| crystal | case | method | remark | adsorption energy, defined as E(adsorbate/surface) − E(surface) − E(free adsorbate) [eV] |
|---|---|---|---|---|
| CH3COOH* on bare Cu2O(111) | molecular adsorption, coverage 0.81 nm⁻² | rev-vdW-DF2//r2SCAN+rVV10 | - | -1.43 |
| PhSH adsorbed on α-cristobalite SiO2(101) with 2.4 OSiMe3 and 2.4 OH per nm² | molecular adsorption, coverage 0.61 nm⁻² | rev-vdW-DF2//r2SCAN+rVV10 | not checked against measurements; distant slab atoms move, so it may depend on the cell's size; one of several forms of this termination | -0.61 |